Computed values

Q: What does PET-OMAD-S (machine-learned potential) give for aluminum antimonate (P3121) (-1.5% biaxial strain in the (0001) plane)?
A: The V/N is 15.1 A^3/atom.

Q: What does r²SCAN give for Hg6SSe5 (P3m1)?
A: The V/N is 29.1 A^3/atom.

Task: estimate the GGA-PBE result for a sheet of NiO8Cl2.
Answer: valence band maximum below the vacuum level 7.78 eV

Task: estimate the GW (G0W0@PBE) result for silver nitrite (Imm2) (+2.4% uniaxial strain along [100], other dimensions held).
Answer: theoretical minimum vertical band gap 3.718 eV